Simulation summary

Calculations on EtCp adsorbed on Ru(0001) with rev-vdW-DF2 (remark: this method missed its lab check) yield an E$_f$ (vs. CH$_4$(g), H$_2$(g)) of 4.53 eV.